DFT results

CaSc2Au4Al (space group R-3m) by r²SCAN → volume-normalized absorption cross section of a small nanosphere in water (400–700 nm) 22 μm²/μm³, volume-normalized absorption cross section of a small nanosphere in water (700–1350 nm) 4.6 μm²/μm³
Nb2Mn (space group I4/mmm) by r²SCAN → volume-normalized absorption cross section of a small nanosphere in water (400–700 nm) 8.3 μm²/μm³, volume-normalized absorption cross section of a small nanosphere in water (700–1350 nm) 3.4 μm²/μm³
tetragonal intermetallic MgHfZrPd (space group P4mm, No. 99) by r²SCAN → elastic constant C11 166 GPa, elastic constant C12 62.0 GPa, elastic constant C13 74.5 GPa, elastic constant C33 105 GPa, elastic constant C44 62.4 GPa, elastic constant C66 50.4 GPa
tetragonal ytterbium ruthenium germanide (YbRu2Ge2) (space group I4/mmm, No. 139) by r²SCAN → unscreened plasma energy of the conduction electrons 2.79 eV, minimum unscreened plasma energy over polarizations 2.19 eV, energy of the lowest-lying plasmon 20.28 eV, αs (opaque sample) 50 %, VLT (10 nm film) 32 %, energy width ΔE of the hyperbolic window 0.00 eV